Calculated properties

Boltzmann equation in r2SCAN gives Ba6CeO8 (space group #225) a share of the lattice thermal conductivity that is tunnelling between modes at 300 K by the Boltzmann equation in r2SCAN of 20.20 %, a ratio of the best direction's lattice thermal conductivity to the worst's at 300 K by the Boltzmann equation in r2SCAN of 1.00, a lattice thermal conductivity in its worst direction at 300 K by the Boltzmann equation in r2SCAN of 1.76 W/(m K), a mean width of the phonons, as a share of their frequency, at 300 K by the Boltzmann equation in r2SCAN of 6.86 % and a mean lattice thermal conductivity in r2SCAN at 300 K of 1.76 W/(m K).
HSE06 gives Sr3Ga2O6 (space group R-3) (remark: without LO-TO splitting) a top optical phonon of 805 cm-1.